DFT results

At the PET-OMAD-S (machine-learned potential) level, a Na-on-Ca substitution in ordered Sr0.5Ca0.5Si2 (space group P-3m1) (on 1 of 4 sublattice sites) shows a substitution energy of 1.29 eV.

At the r²SCAN level, a Se-on-Te substitution in Hf5Te4 (hafnium telluride) (space group I4/m) (on 1 of 12 sublattice sites) shows a substitution energy of -0.64 eV.

According to PET-MAD-S 1.6 (machine-learned potential), a Sn-on-In substitution in SrAu2In intermetallic (space group R-3m) (on 1 of 8 sublattice sites) has a substitution energy of 0.16 eV.

According to r2SCAN+D3(BJ), a Ga-on-Zn substitution (site 1 of 2) in Sr2Zn2As3 (strontium zinc arsenide) (space group C2/m) (on 1 of 12 sublattice sites) has a substitution energy of 0.62 eV.

At the r2SCAN+D3(BJ)-ATM level, a Re-on-Pd substitution in Cu3Au-type Cu3Pd (on 1 of 8 sublattice sites) shows a substitution energy of 2.61 eV.

At the rVV10 level, a Se substitutional (site 3 of 4) in I (space group C2) (on 1 of 24 sublattice sites) shows a substitution energy of 0.88 eV.

At the r2SCAN+D3(BJ)-ATM+SOC level, a Ge-on-Si substitution in B2SiTa5 (space group Fmmm) (on 1 of 4 sublattice sites) shows a substitution energy of 0.65 eV.

According to HSE06, an Au-on-Ni substitution in Ni4AgIn intermetallic (space group F-43m) (on 1 of 16 sublattice sites) (remark: not the ground state; doubtful: it includes the strain energy of another functional's geometry) has a substitution energy of 0.16 eV.

According to PBEsol, Li substituting for Mg in Ba3MgO (space group Pm-3m) (1 in 8) has a substitution energy of 0.28 eV.

At the PET-OMat-S (machine-learned potential) level, an As-on-Te substitution in HNa3Te (space group P63/mmc) (on 1 of 6 sublattice sites) shows a substitution energy of 2.02 eV.

At the r²SCAN level, a N-on-O substitution (site 3 of 4) in B4O7Sr (space group Pmn21) (on 1 of 28 sublattice sites) (remark: doubtful: the cell isn't fully relaxed) shows a substitution energy of 5.16 eV.

According to HSE06, Na substituting for Li in LiO (space group P42/mnm) (1 in 16) has a substitution energy of 1.14 eV.

At the PBEsol level, Ca substituting for Cr in TiCr2 (space group Fd-3m) (1 in 16) shows a substitution energy of 5.16 eV.

According to PET-OMat-S (machine-learned potential), S substituting for N (site 2 of 5) in In3Ga2N5 (space group Cm) (1 in 15) has a substitution energy of 0.02 eV.

According to PBEsol, a Cu-on-Fe substitution in Fe2MnSnN (iron manganese tin nitride) (space group P4/mmm) (on 1 of 12 sublattice sites) (remark: doubtful) has a substitution energy of 1.19 eV.

At the PBEsol level, a P-on-vanadium substitution (site 2 of 3) in Ba5V5O14 (barium vanadium oxide) (space group P-3m1) (on 1 of 5 sublattice sites) (remark: doubtful) shows a substitution energy of 2.56 eV.

According to PBEsol, a Ga-on-Ti substitution (3-fold site) in Ti8C5 (titanium carbide) (space group R-3m) (on 1 of 16 sublattice sites) has a substitution energy of 1.73 eV.

According to rVV10, an In-on-Ti substitution in CdI2-type Te2Ti (on 1 of 9 sublattice sites) has a substitution energy of 2.11 eV.

At the HSE06 level, a S-on-C substitution in CCaGe2Mo2 (space group P4/mmm) (on 1 of 4 sublattice sites) shows a substitution energy of -0.71 eV.

According to optB86b-vdW, a Sn-on-Si substitution in O3SiZn (space group Ibam) (on 1 of 12 sublattice sites) (remark: doubtful: it includes the strain energy of another functional's geometry) has a substitution energy of 4.62 eV.

According to r2SCAN+D3(BJ), a Sb-on-Se substitution (site 1 of 2) in ordered CdS0.25Se0.75 (space group Pmn21) (on 1 of 12 sublattice sites) (remark: doubtful: it includes the strain energy of another functional's geometry) has a substitution energy of 2.54 eV.

According to r2SCAN+rVV10, a S-on-N substitution (site 3 of 4) in Hf6ZrN7 (hafnium zirconium nitride) (space group C2/m) (on 1 of 21 sublattice sites) (remark: doubtful: it includes the strain energy of another functional's geometry) has a substitution energy of 2.63 eV.

According to r²SCAN, Sr substituting for Ca in Ba3Ca (space group C2/m) (1 in 8) has a substitution energy of -0.06 eV.

At the PBEsol level, a Hg-on-Zn substitution (site 3 of 3) in Ba4PdZn3 intermetallic (space group Pmm2) (on 1 of 12 sublattice sites) shows a substitution energy of -0.76 eV.

At the HSE06 level, a Ge-on-N substitution in chalcopyrite-type CuN2P (on 1 of 16 sublattice sites) shows a substitution energy of 4.94 eV.

At the MS-PBEl level, a Ti-on-Ge substitution in Cu2GeO4 (space group C2/c) (on 1 of 4 sublattice sites) (remark: doubtful: it includes the strain energy of another functional's geometry) shows a substitution energy of -4.05 eV.

At the N12 level, a Pb-on-S substitution (site 1 of 3) in C3Cu2S3 (space group P-1) (on 1 of 12 sublattice sites) (remark: doubtful: it includes the strain energy of another functional's geometry) shows a substitution energy of 1.71 eV.

At the PET-MAD-S 1.6 (machine-learned potential) level, Sb substituting for Ge in half-Heusler ZrNiGe (space group F-43m) (1 in 8) shows a substitution energy of 0.04 eV.

At the HSE06 level, a Nb-on-Zr substitution (11-fold site) in Zr6AuBi2 intermetallic (space group P31m) (on 1 of 18 sublattice sites) shows a substitution energy of 1.17 eV.

At the vdW-DF3-opt2 level, a Pb-on-Bi substitution in YZrBi intermetallic (space group I4/mmm) (on 1 of 10 sublattice sites) (remark: doubtful: it includes the strain energy of another functional's geometry) shows a substitution energy of 0.54 eV.

According to PET-OMat-S (machine-learned potential), a Si-on-Be substitution in zincblende BeS (space group F-43m) (on 1 of 27 sublattice sites) has a substitution energy of 4.12 eV.

According to r²SCAN, a Lu-on-Sc substitution in ScAgZn2 intermetallic (space group Fm-3m) (on 1 of 8 sublattice sites) has a substitution energy of 0.15 eV.